Computed values

zinc blende CdO, mobile electrons; r²SCAN + SOC (remark: The undoped crystal's own electrons and holes change the coefficient by 10 μV/K or more up to 10¹⁸ per cm³ at 300 K, up to 10¹⁹ at 600 K and up to 10¹⁹ at 900 K, and the second set's often at heavier doping and lower temperature too. Those values hang on the gap, and on giving electrons and holes the same relaxation time. r2SCAN usually makes a gap too narrow. HSE06 gives these bands a gap of 0.97 eV); Seebeck coefficient (1e+18 cm⁻³ doping, 300 K) -90 μV/K; Seebeck coefficient (1e+19 cm⁻³ doping, 300 K) -58 μV/K
cubic perovskite RbHgF₃; r²SCAN + SOC (remark: The undoped crystal's own electrons and holes change the coefficient by 10 μV/K or more up to 10¹⁸ per cm³ at 900 K, and the second set's often at heavier doping and lower temperature too. Those values hang on the gap, and on giving electrons and holes the same relaxation time. r2SCAN usually makes a gap too narrow. HSE06 gives these bands a gap of 2.21 eV); 600 K intrinsic carrier concentration 6.2e+15 cm⁻³; 900 K intrinsic carrier concentration 2.7e+17 cm⁻³
Rb₆I₅ (space group C2/m); r²SCAN+rVV10; one-dimensional rms displacement of Rb atoms at 0 K 0.062 angstrom; one-dimensional rms displacement of I atoms at 0 K 0.056 angstrom
Gd₄Mo₄O₁₁ (space group Pbam); r²SCAN+U; E_form -2.78 eV/atom
Ba₂HfO₄ (space group I4/mmm); DFT (r2SCAN); Ba-projected mean phonon frequency 103 cm⁻¹; Hf-projected mean phonon frequency 166 cm⁻¹; O-projected mean phonon frequency 348 cm⁻¹
Sr₃GeN₃ (space group R-3), mobile electrons; HSE06 + SOC; Seebeck coefficient (1e+18 cm⁻³ doping, 300 K) -479 μV/K; Seebeck coefficient (1e+19 cm⁻³ doping, 300 K) -284 μV/K; Seebeck coefficient (1e+20 cm⁻³ doping, 300 K) -111 μV/K; Seebeck coefficient (1e+21 cm⁻³ doping, 300 K) -24 μV/K
NaFeGe2O6 (space group C2/c); r²SCAN+U; heat capacity per unit mass at constant volume and 298 K 0.579 kJ/(kg K)
Zn₃InAlO₆ (space group R3m), calculated at 300 K; DFT (r2SCAN); median group speed of heat-carrying modes in the direction of poorest heat conduction 2.6 km/s; median lifetime of phonons carrying heat along the worst-conducting direction 58 ps